Formula & Symmetry & Case & Method & Result & measured \\
\hline
MgAs2O6 & P-31m & temperature: 300 & r²SCAN & maximum directional lattice thermal conductivity at 300 K from the Boltzmann transport equation with r2SCAN 24.64 W/m·K; r2SCAN-BTE orientationally averaged lattice thermal conductivity at 300 K in the isotopically pure limit 19.70 W/m·K; four-phonon scattering fraction for heat-carrying modes at 300 K from the Boltzmann transport equation with r2SCAN 4 %; thermal-conductivity-weighted median phonon mean free path at 300 K from r2SCAN BTE calculations 45.3 nm & - \\
LaPaO4 & R-3m & temperature: 300 & r²SCAN & maximum directional lattice thermal conductivity at 300 K from the Boltzmann transport equation with r2SCAN 10.05 W/m·K; κ_lat along the lowest-conductivity axis (T = 300 K, BTE, r²SCAN) 9.33 W/m·K; κph anisotropy ratio (max/min, 300 K, r2SCAN-BTE) 1.08; r2SCAN-BTE orientationally averaged lattice thermal conductivity at 300 K in the isotopically pure limit 9.57 W/m·K; mean fractional phonon linewidth at T = 300 K from r²SCAN Boltzmann transport calculations 1.9 %; fractional contribution of intermode tunnelling to κph at T = 300 K from the phonon Boltzmann equation in r2SCAN 3 % & - \\
BeAs & P21/m & temperature: 300 & r²SCAN & maximum directional lattice thermal conductivity at 300 K from the Boltzmann transport equation with r2SCAN 40.76 W/m·K; minimum over directions of the r2SCAN lattice thermal conductivity (LTC) at 300 K 9.26 W/m·K; r2SCAN anisotropy ratio (max/min) of the lattice thermal conductivity κL at 300 K 4.4; r2SCAN-BTE orientationally averaged lattice thermal conductivity at 300 K in the isotopically pure limit 21.67 W/m·K; mode-averaged phonon linewidth normalized by frequency at 300 K with the r2SCAN meta-GGA 1.1 %; fractional contribution of intermode tunnelling to κph at T = 300 K from the phonon Boltzmann equation in r2SCAN 1 % & - \\
Li2O2 & P-62m & temperature: 300, grain: 5 & r²SCAN & maximum directional lattice thermal conductivity at 300 K from the Boltzmann transport equation with r2SCAN 10.33 W/m·K; r2SCAN-BTE orientationally averaged lattice thermal conductivity at 300 K in the isotopically pure limit 7.98 W/m·K; four-phonon scattering fraction for heat-carrying modes at 300 K from the Boltzmann transport equation with r2SCAN 12 %; thermal-conductivity-weighted median phonon mean free path at 300 K from r2SCAN BTE calculations 7.6 nm & - \\
SrGa4As4 & P-3m1 & temperature: 300, grain: 50 & r²SCAN & maximum directional lattice thermal conductivity at 300 K from the Boltzmann transport equation with r2SCAN 11.46 W/m·K; r2SCAN-BTE orientationally averaged lattice thermal conductivity at 300 K in the isotopically pure limit 10.79 W/m·K; four-phonon scattering fraction for heat-carrying modes at 300 K from the Boltzmann transport equation with r2SCAN 7 %; thermal-conductivity-weighted median phonon mean free path at 300 K from r2SCAN BTE calculations 44.5 nm; a-axis lattice thermal conductivity at 300 K (r2SCAN, phonon BTE) 11.46 W/m·K; lattice thermal cond. κ_latt ∥ b (T = 300 K, r2SCAN, Boltzmann eq.) 11.46 W/m·K & - \\
Lu2O3 & R-3c & temperature: 300 & r²SCAN & maximum directional lattice thermal conductivity at 300 K from the Boltzmann transport equation with r2SCAN 15.38 W/m·K; κ_lat along the lowest-conductivity axis (T = 300 K, BTE, r²SCAN) 14.67 W/m·K; κph anisotropy ratio (max/min, 300 K, r2SCAN-BTE) 1.05; r2SCAN-BTE orientationally averaged lattice thermal conductivity at 300 K in the isotopically pure limit 15.14 W/m·K; mode-averaged phonon linewidth normalized by frequency at 300 K with the r2SCAN meta-GGA 1.7 %; fractional contribution of intermode tunnelling to κph at T = 300 K from the phonon Boltzmann equation in r2SCAN 2 % & - \\
Cu2GaRhO4 & R-3m & temperature: 300 & r²SCAN & maximum directional lattice thermal conductivity at 300 K from the Boltzmann transport equation with r2SCAN 50.79 W/m·K; r2SCAN-BTE orientationally averaged lattice thermal conductivity at 300 K in the isotopically pure limit 36.03 W/m·K; four-phonon scattering fraction for heat-carrying modes at 300 K from the Boltzmann transport equation with r2SCAN 14 %; thermal-conductivity-weighted median phonon mean free path at 300 K from r2SCAN BTE calculations 150.8 nm & - \\
CaNb2O3(PO4)2 & C2/c & - & r²SCAN & maximum directional lattice thermal conductivity at 300 K from the Boltzmann transport equation with r2SCAN 3.53 W/m·K; thermal-conductivity-weighted median phonon mean free path at 300 K from r2SCAN BTE calculations 13.4 nm; r2SCAN-BTE orientationally averaged lattice thermal conductivity at 300 K in the isotopically pure limit 2.91 W/m·K; four-phonon scattering fraction for heat-carrying modes at 300 K from the Boltzmann transport equation with r2SCAN 12 % & - \\
BaPt3Se4 & P4/m & temperature: 300 & r²SCAN & maximum directional lattice thermal conductivity at 300 K from the Boltzmann transport equation with r2SCAN 14.08 W/m·K; minimum over directions of the r2SCAN lattice thermal conductivity (LTC) at 300 K 5.57 W/m·K; r2SCAN anisotropy ratio (max/min) of the lattice thermal conductivity κL at 300 K 2.5; r2SCAN-BTE orientationally averaged lattice thermal conductivity at 300 K in the isotopically pure limit 8.62 W/m·K; mode-averaged phonon linewidth normalized by frequency at 300 K with the r2SCAN meta-GGA 0.5 %; fractional contribution of intermode tunnelling to κph at T = 300 K from the phonon Boltzmann equation in r2SCAN 1 % & - \\
LiAlSi2O6 & P43 & temperature: 300 & r²SCAN & maximum directional lattice thermal conductivity at 300 K from the Boltzmann transport equation with r2SCAN 2.18 W/m·K; r2SCAN-BTE orientationally averaged lattice thermal conductivity at 300 K in the isotopically pure limit 2.19 W/m·K; four-phonon scattering fraction for heat-carrying modes at 300 K from the Boltzmann transport equation with r2SCAN 30 %; thermal-conductivity-weighted median phonon mean free path at 300 K from r2SCAN BTE calculations 2.5 nm & - \\
YAG (Y3Al5O12) & Ia-3d & - & r²SCAN & maximum directional lattice thermal conductivity at 300 K from the Boltzmann transport equation with r2SCAN 9.58 W/m·K; thermal-conductivity-weighted median phonon mean free path at 300 K from r2SCAN BTE calculations 173.8 nm; r2SCAN-BTE orientationally averaged lattice thermal conductivity at 300 K in the isotopically pure limit 9.64 W/m·K; four-phonon scattering fraction for heat-carrying modes at 300 K from the Boltzmann transport equation with r2SCAN 2 % & - \\
ZnCN2 & I-4m2 & temperature: 300 & r²SCAN & maximum directional lattice thermal conductivity at 300 K from the Boltzmann transport equation with r2SCAN 11.63 W/m·K; minimum over directions of the r2SCAN lattice thermal conductivity (LTC) at 300 K 7.43 W/m·K; r2SCAN anisotropy ratio (max/min) of the lattice thermal conductivity κL at 300 K 1.6; r2SCAN-BTE orientationally averaged lattice thermal conductivity at 300 K in the isotopically pure limit 10.44 W/m·K; mean fractional phonon linewidth at T = 300 K from r²SCAN Boltzmann transport calculations 2.3 %; thermal-conductivity-weighted median phonon mean free path at 300 K from r2SCAN BTE calculations 20.1 nm & - \\
scheelite-type CaZnF4 & - & temperature: 300 & r²SCAN & maximum directional lattice thermal conductivity at 300 K from the Boltzmann transport equation with r2SCAN 2.21 W/m·K; minimum over directions of the r2SCAN lattice thermal conductivity (LTC) at 300 K 1.60 W/m·K; r2SCAN anisotropy ratio (max/min) of the lattice thermal conductivity κL at 300 K 1.4; r2SCAN-BTE orientationally averaged lattice thermal conductivity at 300 K in the isotopically pure limit 2.01 W/m·K; mean fractional phonon linewidth at T = 300 K from r²SCAN Boltzmann transport calculations 6.2 %; thermal-conductivity-weighted median phonon mean free path at 300 K from r2SCAN BTE calculations 2.7 nm & - \\
CeNiPb & F-43m & temperature: 300 & r²SCAN & maximum directional lattice thermal conductivity at 300 K from the Boltzmann transport equation with r2SCAN 7.31 W/m·K; κ_lat along the lowest-conductivity axis (T = 300 K, BTE, r²SCAN) 7.31 W/m·K; κph anisotropy ratio (max/min, 300 K, r2SCAN-BTE) 1.00; r2SCAN-BTE orientationally averaged lattice thermal conductivity at 300 K in the isotopically pure limit 7.37 W/m·K; mean fractional phonon linewidth at T = 300 K from r²SCAN Boltzmann transport calculations 0.9 %; thermal-conductivity-weighted median phonon mean free path at 300 K from r2SCAN BTE calculations 36.2 nm & - \\
chernovite (YAsO4) & - & temperature: 300, grain: 20 & r²SCAN & maximum directional lattice thermal conductivity at 300 K from the Boltzmann transport equation with r2SCAN 17.94 W/m·K; r2SCAN-BTE orientationally averaged lattice thermal conductivity at 300 K in the isotopically pure limit 13.38 W/m·K; four-phonon scattering fraction for heat-carrying modes at 300 K from the Boltzmann transport equation with r2SCAN 6 %; thermal-conductivity-weighted median phonon mean free path at 300 K from r2SCAN BTE calculations 36.7 nm & - \\
wurtzite BAs & P63mc & temperature: 300 & r²SCAN & maximum directional lattice thermal conductivity at 300 K from the Boltzmann transport equation with r2SCAN 1167.5 W/m·K; r2SCAN-BTE orientationally averaged lattice thermal conductivity at 300 K in the isotopically pure limit 1238.0 W/m·K; four-phonon scattering fraction for heat-carrying modes at 300 K from the Boltzmann transport equation with r2SCAN 25 %; thermal-conductivity-weighted median phonon mean free path at 300 K from r2SCAN BTE calculations 1047.7 nm; a-axis lattice thermal conductivity at 300 K (r2SCAN, phonon BTE) 1167.5 W/m·K; lattice thermal cond. κ_latt ∥ b (T = 300 K, r2SCAN, Boltzmann eq.) 1167.5 W/m·K & BAs (zincblende, F-43m): thermal conductivity 1000 W/(m K) (single crystal, grown by chemical vapor transport) \\
layered LiRhO2 & R-3m & temperature: 300 & r²SCAN & maximum directional lattice thermal conductivity at 300 K from the Boltzmann transport equation with r2SCAN 8.09 W/m·K; κ_lat along the lowest-conductivity axis (T = 300 K, BTE, r²SCAN) 2.78 W/m·K; κph anisotropy ratio (max/min, 300 K, r2SCAN-BTE) 2.90; r2SCAN-BTE orientationally averaged lattice thermal conductivity at 300 K in the isotopically pure limit 6.34 W/m·K; mean fractional phonon linewidth at T = 300 K from r²SCAN Boltzmann transport calculations 6.2 %; fractional contribution of intermode tunnelling to κph at T = 300 K from the phonon Boltzmann equation in r2SCAN 5 % & - \\
Ca3Mg2Cu2As4 & P-3m1 & temperature: 300 & r2SCAN+rVV10 & maximum directional lattice thermal conductivity at 300 K from the Boltzmann transport equation with r2SCAN 5.13 W/m·K; smallest principal value of the lattice thermal conductivity tensor at 300 K from r²SCAN with van der Waals interactions 2.78 W/m·K; maximum-to-minimum directional phonon thermal conductivity ratio at 300 K from vdW-corrected r²SCAN 1.8; r2SCAN-BTE orientationally averaged lattice thermal conductivity at 300 K in the isotopically pure limit 4.40 W/m·K; mean fractional phonon linewidth at T = 300 K from r²SCAN Boltzmann transport calculations 1.2 %; fractional contribution of intermode tunnelling to κph at T = 300 K from the phonon Boltzmann equation in r2SCAN 4 % & - \\
LaYO2I2 & P4mm & temperature: 300 & r2SCAN+rVV10 & maximum directional lattice thermal conductivity at 300 K from the Boltzmann transport equation with r2SCAN 6.26 W/m·K; κ_lat along the lowest-conductivity axis (T = 300 K, BTE, r²SCAN) 0.58 W/m·K; κph anisotropy ratio (max/min, 300 K, r2SCAN-BTE) 10.86; r2SCAN-BTE orientationally averaged lattice thermal conductivity at 300 K in the isotopically pure limit 4.37 W/m·K; mean fractional phonon linewidth at T = 300 K from r²SCAN Boltzmann transport calculations 1.8 %; thermal-conductivity-weighted median phonon mean free path at 300 K from r2SCAN BTE calculations 14.2 nm & - \\
CdSnF6 & R-3 & - & r²SCAN & maximum directional lattice thermal conductivity at 300 K from the Boltzmann transport equation with r2SCAN 2.98 W/m·K; thermal-conductivity-weighted median phonon mean free path at 300 K from r2SCAN BTE calculations 11.1 nm; r2SCAN-BTE orientationally averaged lattice thermal conductivity at 300 K in the isotopically pure limit 2.45 W/m·K; four-phonon scattering fraction for heat-carrying modes at 300 K from the Boltzmann transport equation with r2SCAN 25 % & - \\
Ba3SnS & Pnma & temperature: 300 & r2SCAN+rVV10 & maximum directional lattice thermal conductivity at 300 K from the Boltzmann transport equation with r2SCAN 0.97 W/m·K; r2SCAN-BTE orientationally averaged lattice thermal conductivity at 300 K in the isotopically pure limit 0.87 W/m·K; r2SCAN+vdW average phonon linewidth-to-frequency ratio at 300 K 2.2 %; off-diagonal share of the phonon thermal conductivity at 300 K (r2SCAN including dispersion interactions) 13 %; four-phonon scattering fraction for heat-carrying modes at 300 K from the Boltzmann transport equation with r2SCAN 14 %; thermal-conductivity-weighted median phonon mean free path at 300 K from r2SCAN BTE calculations 16.9 nm & - \\
Cs3NaTiO4 & Pnma & temperature: 300 & r²SCAN & maximum directional lattice thermal conductivity at 300 K from the Boltzmann transport equation with r2SCAN 0.58 W/m·K; r2SCAN-BTE orientationally averaged lattice thermal conductivity at 300 K in the isotopically pure limit 0.54 W/m·K; four-phonon scattering fraction for heat-carrying modes at 300 K from the Boltzmann transport equation with r2SCAN 16 %; thermal-conductivity-weighted median phonon mean free path at 300 K from r2SCAN BTE calculations 1.3 nm; a-axis lattice thermal conductivity at 300 K (r2SCAN, phonon BTE) 0.54 W/m·K; lattice thermal cond. κ_latt ∥ b (T = 300 K, r2SCAN, Boltzmann eq.) 0.48 W/m·K & - \\
Ho3BiO3 & C2/m & temperature: 300 & r²SCAN & maximum directional lattice thermal conductivity at 300 K from the Boltzmann transport equation with r2SCAN 2.65 W/m·K; r2SCAN-BTE orientationally averaged lattice thermal conductivity at 300 K in the isotopically pure limit 1.99 W/m·K; four-phonon scattering fraction for heat-carrying modes at 300 K from the Boltzmann transport equation with r2SCAN 15 %; thermal-conductivity-weighted median phonon mean free path at 300 K from r2SCAN BTE calculations 21.9 nm; a-axis lattice thermal conductivity at 300 K (r2SCAN, phonon BTE) 1.80 W/m·K; lattice thermal cond. κ_latt ∥ b (T = 300 K, r2SCAN, Boltzmann eq.) 2.65 W/m·K & - \\
RbAgCdS2 & P21/c & temperature: 300 & r2SCAN+rVV10 & maximum directional lattice thermal conductivity at 300 K from the Boltzmann transport equation with r2SCAN 0.62 W/m·K; r2SCAN-BTE orientationally averaged lattice thermal conductivity at 300 K in the isotopically pure limit 0.59 W/m·K; four-phonon scattering fraction for heat-carrying modes at 300 K from the Boltzmann transport equation with r2SCAN 17 %; thermal-conductivity-weighted median phonon mean free path at 300 K from r2SCAN BTE calculations 24.0 nm & - \\